Task: estimate the HSE06-D3(BJ)//r²SCAN+rVV10 result for the reaction O-ZrI3* + NH3 → O-ZrI2(NH2)* + HI (co-reactant's ligand exchange; following O-H* + ZrI4 → O-ZrI3* + HI; the grafted Zr is bonded to one O and one OH of the surface) on α-cristobalite SiO2(101) with 4.9 single silanols per nm² (1.63 nm² cell) (remark: not checked against measurements).
Answer: adsorption energy before reaction (negative if bound) -1.14 eV, reaction energy (from the separated reactants to the separated products) 1.02 eV, reaction energy (from the separated reactants to the separated products, at the best site found) 0.85 eV, reaction energy (from the separated reactants to the adsorbed products, before desorption) 0.38 eV and desorption energy of the gaseous product 0.64 eV